Calculated properties

## Ga3Fe5 in Cmmm
r2SCAN+DMFT at 600 K with a fixed double counting, paramagnetic results
E_g (DMFT, paramagnetic): 0.0 eV
largest DMFT instantaneous on-site magnetic moment (z component): 2.39 Bohr magnetons
largest dynamically screened local magnetic moment along a single axis in the paramagnetic phase (DMFT): 1.96 Bohr magnetons

## NiFe3Si in R-3m, u: 6.3, double counting: fixed, bands: r2scan, kelvin: 600
r2SCAN+DMFT at 600 K with U = 6.3 eV and a fixed double counting, paramagnetic results
E_g (DMFT, paramagnetic): 0.0 eV
largest dynamically screened local magnetic moment along a single axis in the paramagnetic phase (DMFT): 2.29 Bohr magnetons
largest DMFT instantaneous on-site magnetic moment (z component): 2.58 Bohr magnetons

## Fe2Ba2LiN3 in C2/c, double counting: fixed, bands: pbesol, kelvin: 600
PBEsol+DMFT at 600 K with a fixed double counting, paramagnetic results
E_g (DMFT, paramagnetic): 0.0 eV
largest dynamically screened local magnetic moment along a single axis in the paramagnetic phase (DMFT): 2.29 Bohr magnetons
largest DMFT instantaneous on-site magnetic moment (z component): 2.599 Bohr magnetons

## Mn2Mo3TiB4 in Amm2, j: 0.55, double counting: fixed, bands: pbesol, kelvin: 600
PBEsol+DMFT at 600 K with J = 0.55 eV and a fixed double counting, paramagnetic results
E_g (DMFT, paramagnetic): 0.0 eV
mass renormalisation factor within DMFT: 1.72
DMFT-calculated electronic heat capacity coefficient per f.u.: 46.0 mJ/(mol K²)
largest dynamically screened local magnetic moment along a single axis in the paramagnetic phase (DMFT): 0.89 Bohr magnetons
largest DMFT instantaneous on-site magnetic moment (z component): 2.00 Bohr magnetons

## V4Zn2O9 in P-1, double counting: fixed, bands: r2scan, kelvin: 600
r2SCAN+DMFT at 600 K with a fixed double counting, paramagnetic results
E_g (DMFT, paramagnetic): 0.0 eV
largest dynamically screened local magnetic moment along a single axis in the paramagnetic phase (DMFT): 1.63 Bohr magnetons
largest DMFT instantaneous on-site magnetic moment (z component): 2.01 Bohr magnetons

## Tc2ThSi2 in I4/mmm
r2SCAN+DMFT at 600 K with a fixed double counting, paramagnetic results
E_g (DMFT, paramagnetic): 0.0 eV
mass renormalisation factor within DMFT: 1.13
largest DMFT instantaneous on-site magnetic moment (z component): 1.65 Bohr magnetons
largest dynamically screened local magnetic moment along a single axis in the paramagnetic phase (DMFT): 0.15 Bohr magnetons

## Ga5Co4Mn in P4/mmm
r2SCAN+DMFT at 600 K with a fixed double counting, paramagnetic results
E_g (DMFT, paramagnetic): 0.0 eV
largest DMFT instantaneous on-site magnetic moment (z component): 2.90 Bohr magnetons
DMFT local moment m_loc on long timescales: 2.41 Bohr magnetons

## Ga3RuPm2 in P63/mmc
PBEsol+DMFT at 600 K with a fixed double counting, paramagnetic results
remark: 4f levels left out; 4f moments left out
E_g (DMFT, paramagnetic): 0.0 eV
mass renormalisation factor within DMFT: 1.04
DMFT-calculated electronic heat capacity coefficient per f.u.: 5.6 mJ/(mol K²)
DMFT instantaneous local magnetic moment: 1.505 Bohr magnetons
DMFT local moment m_loc on long timescales: 0.05 Bohr magnetons

## NiFe3 in Cmmm
PBEsol+DMFT at 600 K with a fixed double counting, paramagnetic results
E_g (DMFT, paramagnetic): 0.0 eV
largest DMFT instantaneous on-site magnetic moment (z component): 2.47 Bohr magnetons
DMFT local moment m_loc on long timescales: 2.01 Bohr magnetons

## Cr3Ta2B4 in P21/c
r2SCAN+DMFT at 600 K with a fixed double counting, paramagnetic results
E_g (DMFT, paramagnetic): 0.0 eV
mass renormalisation factor within DMFT: 1.20
DMFT-calculated electronic heat capacity coefficient per f.u.: 11.3 mJ/(mol K²)
largest DMFT instantaneous on-site magnetic moment (z component): 1.84 Bohr magnetons
largest dynamically screened local magnetic moment along a single axis in the paramagnetic phase (DMFT): 0.18 Bohr magnetons

## Zr2Ti2C3 in C2/m
PBEsol+DMFT at 600 K with a fixed double counting, paramagnetic results
E_g (DMFT, paramagnetic): 0.0 eV
mass renormalisation factor within DMFT: 1.10
DMFT-calculated electronic heat capacity coefficient per f.u.: 7.4 mJ/(mol K²)
largest DMFT instantaneous on-site magnetic moment (z component): 1.52 Bohr magnetons
largest dynamically screened local magnetic moment along a single axis in the paramagnetic phase (DMFT): 0.10 Bohr magnetons

## FeMn2 in I4/mmm, double counting: fixed, kelvin: 600
r2SCAN+DMFT at 600 K with a fixed double counting, paramagnetic results
E_g (DMFT, paramagnetic): 0.0 eV
largest DMFT instantaneous on-site magnetic moment (z component): 2.98 Bohr magnetons

## Al8Fe3 in C2/c
r2SCAN+DMFT at 600 K with a fixed double counting, paramagnetic results
E_g (DMFT, paramagnetic): 0.0 eV
mass renormalisation factor within DMFT: 1.20
DMFT-calculated electronic heat capacity coefficient per f.u.: 7.3 mJ/(mol K²)
largest DMFT instantaneous on-site magnetic moment (z component): 1.62 Bohr magnetons
largest dynamically screened local magnetic moment along a single axis in the paramagnetic phase (DMFT): 0.10 Bohr magnetons

## PdTiSi in Pnma
r2SCAN+DMFT at 600 K with a fixed double counting, paramagnetic results
E_g (DMFT, paramagnetic): 0.0 eV
mass renormalisation factor within DMFT: 1.20
DMFT-calculated electronic heat capacity coefficient per f.u.: 0.8 mJ/(mol K²)
largest DMFT instantaneous on-site magnetic moment (z component): 1.60 Bohr magnetons
largest dynamically screened local magnetic moment along a single axis in the paramagnetic phase (DMFT): 0.00 Bohr magnetons

## LaNiSi2 in Cmcm
PBEsol+DMFT at 600 K with a fixed double counting, paramagnetic results
E_g (DMFT, paramagnetic): 0.0 eV
mass renormalisation factor within DMFT: 1.08
DMFT-calculated electronic heat capacity coefficient per f.u.: 4.7 mJ/(mol K²)
largest DMFT instantaneous on-site magnetic moment (z component): 0.99 Bohr magnetons
largest dynamically screened local magnetic moment along a single axis in the paramagnetic phase (DMFT): 0.00 Bohr magnetons

## InNi3N in Pm-3m
PBEsol+DMFT at 600 K with a fixed double counting, paramagnetic results
E_g (DMFT, paramagnetic): 0.0 eV
mass renormalisation factor within DMFT: 1.34
DMFT-calculated electronic heat capacity coefficient per f.u.: 4.1 mJ/(mol K²)
largest DMFT instantaneous on-site magnetic moment (z component): 1.02 Bohr magnetons
largest dynamically screened local magnetic moment along a single axis in the paramagnetic phase (DMFT): 0.00 Bohr magnetons

## RuMnAs4 in P2/m
r2SCAN+DMFT at 600 K with a fixed double counting, paramagnetic results
E_g (DMFT, paramagnetic): 0.0 eV
largest DMFT instantaneous on-site magnetic moment (z component): 2.45 Bohr magnetons

## In2Mn2O7 in Fd-3m, double counting: following, bands: pbesol, kelvin: 600
PBEsol+DMFT at 600 K with no U on the anions, paramagnetic results
E_g (DMFT, paramagnetic): 1.16 eV
largest dynamically screened local magnetic moment along a single axis in the paramagnetic phase (DMFT): 2.88 Bohr magnetons
largest DMFT instantaneous on-site magnetic moment (z component): 3.12 Bohr magnetons

## Y3Ni3Ga8 in Immm, double counting: fixed, bands: r2scan, kelvin: 600
r2SCAN+DMFT at 600 K with a fixed double counting, paramagnetic results
E_g (DMFT, paramagnetic): 0.0 eV
mass renormalisation factor within DMFT: 1.10
DMFT-calculated electronic heat capacity coefficient per f.u.: 14.6 mJ/(mol K²)
largest dynamically screened local magnetic moment along a single axis in the paramagnetic phase (DMFT): 0.00 Bohr magnetons
largest DMFT instantaneous on-site magnetic moment (z component): 0.99 Bohr magnetons

## TiGeSi in Fdd2, double counting: fixed, bands: pbesol, kelvin: 600
PBEsol+DMFT at 600 K with a fixed double counting, paramagnetic results
E_g (DMFT, paramagnetic): 0.0 eV
mass renormalisation factor within DMFT: 1.12
DMFT-calculated electronic heat capacity coefficient per f.u.: 3.1 mJ/(mol K²)
largest dynamically screened local magnetic moment along a single axis in the paramagnetic phase (DMFT): 0.09 Bohr magnetons
largest DMFT instantaneous on-site magnetic moment (z component): 1.64 Bohr magnetons

## Ti4CoSb2 in I4/mcm
r2SCAN+DMFT at 600 K with a fixed double counting, paramagnetic results
E_g (DMFT, paramagnetic): 0.0 eV
mass renormalisation factor within DMFT: 1.26
DMFT-calculated electronic heat capacity coefficient per f.u.: 9.3 mJ/(mol K²)
largest DMFT instantaneous on-site magnetic moment (z component): 1.62 Bohr magnetons
largest dynamically screened local magnetic moment along a single axis in the paramagnetic phase (DMFT): 0.19 Bohr magnetons

## V3Te4 in C2/m
r2SCAN+DMFT at 600 K with a fixed double counting, paramagnetic results
E_g (DMFT, paramagnetic): 0.0 eV
largest DMFT instantaneous on-site magnetic moment (z component): 2.82 Bohr magnetons
largest dynamically screened local magnetic moment along a single axis in the paramagnetic phase (DMFT): 2.52 Bohr magnetons

## InZn2Ti2 in Cmmm
PBEsol+DMFT at 600 K with a fixed double counting, paramagnetic results
E_g (DMFT, paramagnetic): 0.0 eV
mass renormalisation factor within DMFT: 1.34
DMFT-calculated electronic heat capacity coefficient per f.u.: 11.1 mJ/(mol K²)
largest DMFT instantaneous on-site magnetic moment (z component): 1.75 Bohr magnetons
largest dynamically screened local magnetic moment along a single axis in the paramagnetic phase (DMFT): 0.31 Bohr magnetons

## MnVP in Pnma
PBEsol+DMFT at 600 K with a fixed double counting, paramagnetic results
E_g (DMFT, paramagnetic): 0.0 eV
mass renormalisation factor within DMFT: 2.64
DMFT-calculated electronic heat capacity coefficient per f.u.: 34.5 mJ/(mol K²)
largest DMFT instantaneous on-site magnetic moment (z component): 2.23 Bohr magnetons
DMFT local moment m_loc on long timescales: 1.25 Bohr magnetons